DFT results

When gittinsite (CaZrSi2O7) is calculated with r2SCAN, the rms displacement along one axis at 0 K (Ca) is 0.052 Å, the rms displacement along one axis at 0 K (Zr) is 0.033 Å, the rms displacement along one axis at 0 K (Si) is 0.040 Å and the rms displacement along one axis at 0 K (O) is 0.057 Å.